Computed values

Crystal; Symmetry; Method; ΔEf [eV atom⁻¹]
ThCoSn; Pnma; DFT-r2SCAN; -0.40
rhombohedral LaCuO3; -; DFT-r2SCAN; -2.27
AgCuZnCl4; I-4; DFT-r2SCAN; -0.92
LaTe3; Cmcm; rev-vdW-DF2; -1.10